{"compound": "Nb5ReRu4", "space_group": "R-3m", "method": "DFT (PBE)", "shear modulus [GPa]": 43.4, "Young's modulus [GPa]": 122}
{"compound": "CaVSbO6", "space_group": "P3", "method": "r2SCAN meta-GGA", "shear modulus [GPa]": 50, "Young's modulus [GPa]": 130}
{"compound": "Ru₂Lu", "space_group": "No. 227", "method": "r2SCAN meta-GGA", "shear modulus [GPa]": 40, "Young's modulus [GPa]": 113}
{"compound": "MgZrS2", "space_group": "R-3m", "system": "no spin", "method": "r2SCAN meta-GGA", "shear modulus [GPa]": 69, "Young's modulus [GPa]": 169}
{"compound": "Eu₃SbBr₃", "space_group": "No. 221", "method": "r2SCAN meta-GGA", "shear modulus [GPa]": 19.6, "Young's modulus [GPa]": 48}
{"compound": "TiZr₂O₃", "space_group": "No. 189", "method": "DFT (PBE)", "shear modulus [GPa]": 118, "Young's modulus [GPa]": 298}
{"compound": "Cr3BC", "space_group": "Cmcm", "method": "r2SCAN meta-GGA", "shear modulus [GPa]": 168.3, "Young's modulus [GPa]": 397}
{"compound": "Rh2PbBi", "space_group": "P-6m2", "method": "r2SCAN meta-GGA", "shear modulus [GPa]": 47, "Young's modulus [GPa]": 125}
{"compound": "Mn2O3(OH)", "space_group": "Pc", "method": "r2SCAN+U", "shear modulus [GPa]": 74, "Young's modulus [GPa]": 196}
{"compound": "TiAl3-type Ga₃Ta", "method": "DFT (PBE)", "shear modulus [GPa]": 78, "Young's modulus [GPa]": 195}
{"compound": "LaAuSb2", "space_group": "P4/nmm", "method": "r2SCAN meta-GGA", "shear modulus [GPa]": 27, "Young's modulus [GPa]": 71}
{"compound": "LiCaN", "space_group": "Pnma", "method": "r2SCAN meta-GGA", "shear modulus [GPa]": 43, "Young's modulus [GPa]": 109}